DFT results

crystal & system & method & remark & result \\
\hline
substrate-free ZrO2 film with a thickness of 6 cation layers, cut parallel to the (100) plane of the polar Pca21 crystal & c-polar, 1×2 surface cell (51 Å²), clean faces, 2 Ga_Zr + 1 V_O, in the middle of the film & r²SCAN on r²SCAN+rVV10 geometries & not checked against measurements; the doped film is only metastable & dopant solution energy per Ga atom, β-Ga2O3 consumed and monoclinic ZrO2 released 1.017 eV per Ga; absolute change in vacuum-level offset upon doping 0.67 eV \\
a free-standing (100) film of 6 cation layers cut from polar orthorhombic (Pca21) Hf0.5Zr0.5O2 & polar axis c, Hf and Zr in alternate planes, 1×2 cell, bare, doped with 2 Ga for Hf and 1 O vacancy per 51 Å² cell, dopants in the outermost cation layer at the face with the lower vacuum level before doping & r²SCAN+rVV10 & not checked against measurements; the doped film is only metastable & dopant solution energy per Ga atom, β-Ga2O3 consumed and monoclinic HfO2 released -0.227 eV per Ga; doping-induced change in the vacuum-level step (face with the higher undoped vacuum level minus face with the lower) -0.25 eV \\